Computed values

compound; space group; system; functional; remark; result; measured
As(OH)2(OAs(OH)2) + H2O → 2 As(OH)3 in water; -; 1 M undissociated species in pure water, implicit solvent only; DLPNO-CCSD(T)/CBS//B3LYP-D4 plus ωB97M-V/SMD solvation; checked against only a few measurements; ΔrG(25 °C) -10.4 kJ mol⁻¹; -
aqueous [Bi(C6H5O7)(H2O)4]; -; "distorted capped trigonal prismatic, singlet, ligand bound by 1 alcohol O and 2 carboxyl O, protonated at carboxyl O; ligand, in any protonation state: citrate"; ωB97M-V/SMD//B3LYP-D4 with no outer waters; -; "IAO partial charge of Bi 1.76 e; intrinsic atomic orbital charge on the citrate ligand -2.15 e; average net charge per water ligand from IAO population analysis 0.10 e; maximum hydrogen IAO charge 0.427 e"; -
gas-phase reaction Hf(NEtMe)(OMe)3 → Hf(NHMe)(OMe)3 + C2H4; -; -; transition-state theory on r2SCAN-D4//PBE0-D3(BJ); not checked against measurements; "log10 of the HPL rate constant k∞ in s⁻¹ at 200 °C -17.1; log10 of the HPL rate constant k∞ in s⁻¹ at 300 °C -11.9; log10 of the HPL rate constant k∞ in s⁻¹ at 400 °C -8.1"; -
the gas-phase dissociation Cu(NHMe) → Cu + NHMe; -; -; PBE0-D3(BJ)//ωB97X-D3(BJ); not checked against measurements; bond cleavage energy at 0 K 1.98 eV; -
one Li atom on free-standing monolayer graphene with three missing atoms forming a trivacancy; -; at its final position after adsorption; r2SCAN+rVV10; -; "Li Bader charge 0.90 e; Hirshfeld magnetic moment of Li 0.00 μ_B; M_tot 0 μ_B; shortest Li-C distance 2.01 angstrom"; -
interstitial oxygen impurity at an asymmetric coincidence boundary (Σ33, 33.6°) with (-2 -13 5)/(-3 -3 2) planes in bcc molybdenum; -; position 28 in the MLIP stability order of 90 sites (most stable = 1), coverage of 0.72 solute atoms per nm²; PBEsol + Landauer transport; the same calculation in r2SCAN missed its lab check on pure metals' clean boundaries; "increase in resistance-area product over the clean boundary 0.031 fΩ m²; RA product 0.844 fΩ m²; mean electron reflection probability for incidence from the (-2 -13 5) grain 51.8 %; mean electron reflection probability for incidence from the (-3 -3 2) grain 51.0 %; G/A (Landauer) 0.6092 ×10¹⁵ S/m²"; -
reaction Al(dmap)Cl2* → Al(dmap)Cl* + Cl* on Al/Ni-terminated NiAl(110); -; dmap: 1-dimethylamino-2-propoxide; rev-vdW-DF2; the saddle has no imaginary mode on a rigid slab; "breaking Al-Cl bond distance at the TS 3.90 angstrom; Q_ads^TS (Bader, net) -0.42 e; zero-point energy contribution to the forward activation barrier -0.01 eV"; -
clean (111) surface of copper; -; "tricarbonyl(trimethylenemethane)ruthenium adsorbed on a full inhibitor layer of 2,2,6,6-tetramethyl-3,5-heptanedione (enol) (bound by Hthd → C11H19O2* + ½ H2; 1.3 per nm²), 1.48 nm² supercell"; transition-state theory on r2SCAN+rVV10; "not checked against measurements; the inhibitors move aside, over an unknown barrier; with estimated vibrations"; "Arrhenius Ea for molecular desorption at 250 °C 0.64 eV; log10 of the prefactor of molecular desorption in s⁻¹ at 250 °C 17.1; common logarithm of k_des in s⁻¹ for the molecularly adsorbed species leaving intact at 150 °C 9.4; common logarithm of k_des in s⁻¹ for the molecularly adsorbed species leaving intact at 250 °C 10.9; common logarithm of k_des in s⁻¹ for the molecularly adsorbed species leaving intact at 350 °C 11.9"; -
Zr on W's site beside an adatom of H in free-standing monolayer 2H-WS2; -; -; HSE06 hybrid DFT; "the same atoms are lower as another defect; such sites, shapes and spins missed their lab check"; "minimum Zr–S distance for defect charge -1 2.50 angstrom; Bader charge of Zr for the defect in charge state -1 1.85 e; minimum H–S distance for defect charge -1 1.35 angstrom; h_H above the outer atomic plane (q = -1) 1.22 angstrom; Bader charge of H for the defect in charge state -1 0.06 e"; -
elementary step RuO(C6H6)* + * → Ru(C6H6)* + O* on Ru(0001); -; -; rev-vdW-DF2; -; "breaking Ru-O bond distance at the TS 2.49 angstrom; transition-state imaginary-mode wavenumber with immobile slab atoms, sign dropped 98 cm^-1; Q_ads^TS (Bader, net) -0.49 e; zero-point energy contribution to the forward activation barrier 0.07 eV"; -
α-cristobalite SiO2 (101) with silanol number αOH = 4.9 nm⁻² (single silanols); -; "surface O atom (bonded to Si, and to Ru of the adsorbate; accepting an H bond from O; 0.4 Å below the adsorbate-free surface's top heavy atom) beside the adsorbed product of the step O-H* + RuCpEt(CO)2 → O-Ru(C5H5)(CO)2* + C2H6, coverage 0.61 × 10¹⁴ cm⁻²"; PBEsol ΔSCF on r2SCAN+rVV10 geometries; "its lab check passed, but had no case like this; the product may have lower forms"; "O 1s core-level binding energy (CLBE, from the surface's pre-adsorption vacuum level, aligned to one measured peak) 536.32 eV; ΔEB(O 1s) relative to the substrate line -1.62 eV"; -
ZrSi2 (zirconium disilicide); Cmcm, orthorhombic; -; PBEsol on rescaled r2SCAN geometries; -; ΔHf -0.76 eV atom⁻¹; formation enthalpy -151.1 kJ/mol (orthorhombic)
monoclinic HfO2, space group P21/c, doped with magnesium (6.25% of cation sites) and containing 3.12% compensating oxygen vacancies; -; in-plane cell vectors of the polar phase's (111) plane scaled by +2% biaxial strain, own orientation of lowest energy, one special quasi-random Hf30Mg2O62 cell; DFT-LDA; not checked against measurements; "εr^S (static, mean) 18.3; zero-frequency out-of-plane permittivity, strain-clamped, with long axis roughly 55° and twofold axis roughly 55° from the film normal and the normal in the obtuse monoclinic angle 17.9; direction-averaged optical permittivity 4.97; lowest eigenvalue of the clamped static dielectric tensor 15.6; second-largest principal static permittivity at constant strain 18.7; highest principal component of the static clamped-strain permittivity 20.5"; -
SiGe cluster model Si(GeH3)(SiH3)2-H undergoing Si-H oxidation by aqueous HO2⁻; -; microsolvated by 3 additional H2O, c(etchant) = 1 mol/L, oxidation in multiple steps; PBE0-D3(BJ)/SMD//B3LYP-D4; this method missed its lab check; "maximum Gibbs energy rise from the reactants or any minimum to a later transition state at 25 °C 79.2 kJ mol⁻¹; log10(k_Eyring/s⁻¹) per bond at 25 °C with 1 mol/L etchant -1.1"; -
Ti5Si3 (pentatitanium trisilicide); P6_3/mcm, hexagonal; off-stoichiometric, +0.2 at.% Si; RPBE + transition-state theory with r2SCAN vibrations; "the same calculation in r2SCAN missed its lab check on diffusion in compounds; a lower path may exist"; "local Arrhenius slope −kB ∂ln D/∂(1/T) at 300 °C for net-transport, non-tracer D of Ti along c 3.13 eV; log10 D_Ti (cm²/s) at 100 °C, ∥ c, net transport, not tracer -44.4; log10 D_Ti (cm²/s) at 300 °C, ∥ c, net transport, not tracer -29.6; log10 D_Ti (cm²/s) at 400 °C, ∥ c, net transport, not tracer -25.5"; -
amorphous In-Ga-Zn oxide (In:Ga:Zn = 1:2:1); -; "O atom (bonded to 2 Ga and 2 Zn; 3.03 Å from the defect) at an O vacancy (charge +2; the missing O was bonded to 1 In, 2 Ga and 1 Zn; nearest metals Ga at 2.4 Å, Zn at 2.5 Å, In at 2.5 Å, Ga at 2.8 Å and Ga at 3.6 Å)"; r2SCAN meta-GGA; "not checked against measurements; a learned potential made the glass; without the cell's charged background, about 0.2 eV higher per unit of positive charge; with the core hole its sign may differ"; "initial-state contribution to the O 1s binding energy shift from the average over O atoms in the defect-free film 0.16 eV; initial-state O 1s core-level binding energy shift relative to the same atom in the defect-free structure 0.15 eV"; -